Simulation summary

- P63/mmc BN(0001) on F-43m Li2AgSb(110): r²SCAN+rVV10 with HSE06 band edges VBM of BN relative to Li2AgSb -4.26 eV, CBM of BN relative to Li2AgSb 0.596 eV
- titanium dioxide (112) (I41/amd)/cubic iron disulfide (100) heterojunction: r²SCAN+rVV10 with HSE06 band edges VBM of TiO2 relative to FeS2 -1.96 eV, CBM of TiO2 relative to FeS2 -0.603 eV
- hexagonal praseodymium bromide (10-10)/wurtzite-kesterite Ag2ZnSiS4(010) heterojunction: r²SCAN+rVV10 with HSE06 band edges (remark: 4f levels left out) VBM of PrBr3 relative to Ag2ZnSiS4 -1.02 eV, CBM of PrBr3 relative to Ag2ZnSiS4 0.305 eV
- Fm-3m SrO(100) on P-3m1 CaMg2As2(0001), fit 2: r²SCAN+rVV10 with HSE06 band edges VBM of SrO relative to CaMg2As2 -3.31 eV, CBM of SrO relative to CaMg2As2 -0.377 eV
- P41212 SiO2(100) on P21/m Zn3Mo2O9(001), fit 3: r²SCAN+rVV10 with HSE06 band edges VBM of SiO2 relative to Zn3Mo2O9 -0.782 eV, CBM of SiO2 relative to Zn3Mo2O9 2.37 eV
- hexagonal lead iodide (0001) [4H polytype]/tetragonal barium tritelluride (101) heterojunction: r²SCAN+rVV10 with HSE06 band edges VBM of PbI2 relative to BaTe3 -0.887 eV, CBM of PbI2 relative to BaTe3 -0.0704 eV
- cubic barium stannate (110)/cubic yttrium dititanate (110) heterojunction: r²SCAN+rVV10 with HSE06 band edges VBM of BaSnO3 relative to Y2Ti2O7 -0.0667 eV, CBM of BaSnO3 relative to Y2Ti2O7 -1.98 eV
- cubic sodium bromide (100)/tetragonal AgIn5Se8(001) heterojunction: r²SCAN+rVV10 with HSE06 band edges VBM of NaBr relative to AgIn5Se8 -1.03 eV, CBM of NaBr relative to AgIn5Se8 3.12 eV
- tetragonal SrCu2O2(100)/rhombohedral manganese titanate (01-12) heterojunction: r²SCAN+rVV10 with HSE06 band edges VBM of SrCu2O2 relative to MnTiO3 0.125 eV, CBM of SrCu2O2 relative to MnTiO3 -0.137 eV
- Fm-3m SrCl2(111) on Fd-3m Si(111): r²SCAN+rVV10 with HSE06 band edges VBM of SrCl2 relative to Si -3.64 eV, CBM of SrCl2 relative to Si 1.89 eV
- cubic aluminum arsenide (110)/cubic gallium nitride (110) heterojunction: r²SCAN+rVV10 with HSE06 band edges VBM of AlAs relative to GaN 1.22 eV, CBM of AlAs relative to GaN 0.197 eV
- hexagonal zinc oxide (11-20)/titanium dioxide (112) (I41/amd) heterojunction: r²SCAN+rVV10 with HSE06 band edges VBM of ZnO relative to TiO2 0.354 eV, CBM of ZnO relative to TiO2 -0.717 eV; vs expt.: the interface of TiO2 with ZnO: valence band offset 0.57 eV (ZnO's edge is the higher, TiO2 is anatase), conduction band offset 0.1 eV (ZnO's edge is the higher, nanostructure, ZnO nanosheets on rutile TiO2 nanowires, XPS and optical gaps)
- zircon-type zirconium silicate (100)/orthorhombic calcium orthostannate (010) heterojunction: r²SCAN+rVV10 with HSE06 band edges VBM of ZrSiO4 relative to Ca2SnO4 -0.484 eV, CBM of ZrSiO4 relative to Ca2SnO4 1.53 eV
- cubic zinc sulfide (100)/anosovite-type tantalum(V) nitride (110) heterojunction: r²SCAN+rVV10 with HSE06 band edges VBM of ZnS relative to Ta3N5 0.563 eV, CBM of ZnS relative to Ta3N5 1.73 eV
- cubic copper(I) bromide (110)/cubic aluminum arsenide (110) heterojunction: r²SCAN+rVV10 with HSE06 band edges VBM of CuBr relative to AlAs -0.350 eV, CBM of CuBr relative to AlAs -0.143 eV
- trigonal magnesium bromide (0001)/trigonal Ag2BaS2(0001) heterojunction: r²SCAN+rVV10 with HSE06 band edges VBM of MgBr2 relative to Ag2BaS2 -2.71 eV, CBM of MgBr2 relative to Ag2BaS2 0.762 eV
- I-42d AgInSe2(103) on I-42d CuInTe2(103): r²SCAN+rVV10 with HSE06 band edges VBM of AgInSe2 relative to CuInTe2 -0.619 eV, CBM of AgInSe2 relative to CuInTe2 -0.568 eV
- Fm-3m BaS(100) on Fm-3m BaO(100): r²SCAN+rVV10 with HSE06 band edges VBM of BaS relative to BaO 0.0564 eV, CBM of BaS relative to BaO -0.105 eV
- cubic beryllium selenide (110)/low-pressure magnesium boron nitride (10-10) heterojunction: r²SCAN+rVV10 with HSE06 band edges VBM of BeSe relative to Mg3BN3 -0.993 eV, CBM of BeSe relative to Mg3BN3 -0.236 eV
- t-ZrO2(001)/cubic gallium arsenide (100) heterojunction: r²SCAN+rVV10 with HSE06 band edges VBM of ZrO2 relative to GaAs -4.53 eV, CBM of ZrO2 relative to GaAs -0.139 eV
- Fm-3m PbS(100) on Pm-3m ScF3(100): r²SCAN+rVV10 with HSE06 band edges VBM of PbS relative to ScF3 5.64 eV, CBM of PbS relative to ScF3 -2.71 eV
- hexagonal beryllium oxide (11-20)/orthorhombic potassium peroxide (110) heterojunction, lattice match 2: r²SCAN+rVV10 with HSE06 band edges VBM of BeO relative to KO -1.93 eV, CBM of BeO relative to KO 3.43 eV
- matlockite-type lead fluorobromide (001)/cubic SnF3(100) heterojunction: r²SCAN+rVV10 with HSE06 band edges VBM of PbBrF relative to SnF3 0.600 eV, CBM of PbBrF relative to SnF3 -0.110 eV
- cubic rubidium chloride (100)/trigonal germanium dioxide (10-11) heterojunction: r²SCAN+rVV10 with HSE06 band edges VBM of RbCl relative to GeO2 1.53 eV, CBM of RbCl relative to GeO2 2.39 eV
- tetragonal copper zinc germanium sulfide (110)/tetragonal HgCdTe2(112) [zincblende (110)] heterojunction: r²SCAN+rVV10 with HSE06 band edges VBM of Cu2ZnGeS4 relative to HgCdTe2 -0.312 eV, CBM of Cu2ZnGeS4 relative to HgCdTe2 0.917 eV
- Pm-3m KZnF3(100) on P-3m1 Ba3MgNb2O9(01-11): r²SCAN+rVV10 with HSE06 band edges VBM of KZnF3 relative to Ba3MgNb2O9 -1.64 eV, CBM of KZnF3 relative to Ba3MgNb2O9 0.484 eV
- rhombohedral LaCuO2(01-12)/PuBr3-type dysprosium chloride (001) heterojunction: r²SCAN+rVV10 with HSE06 band edges (remark: 4f levels left out) VBM of LaCuO2 relative to DyCl3 0.865 eV, CBM of LaCuO2 relative to DyCl3 -0.104 eV
- tetragonal SrTiN2(001)/orthorhombic calcium titanate (010) heterojunction: r²SCAN+rVV10 with HSE06 band edges VBM of SrTiN2 relative to CaTiO3 1.57 eV, CBM of SrTiN2 relative to CaTiO3 -0.441 eV
- monoclinic Ag2SiS3(001)/cubic aluminum phosphide (110) heterojunction: r²SCAN+rVV10 with HSE06 band edges VBM of Ag2SiS3 relative to AlP -0.0189 eV, CBM of Ag2SiS3 relative to AlP 0.223 eV
- F-43m CuI(110) on P63mc CdS(11-20): r²SCAN+rVV10 with HSE06 band edges VBM of CuI relative to CdS 1.42 eV, CBM of CuI relative to CdS 1.78 eV
- B3 beryllium telluride (110)/cubic LuNiSb(110) heterojunction: r²SCAN+rVV10 with HSE06 band edges VBM of BeTe relative to LuNiSb -0.756 eV, CBM of BeTe relative to LuNiSb 1.28 eV
- tetragonal magnesium fluoride (101)/rhombohedral IGZO(11-20) heterojunction: r²SCAN+rVV10 with HSE06 band edges VBM of MgF2 relative to InGaZnO4 -3.25 eV, CBM of MgF2 relative to InGaZnO4 3.40 eV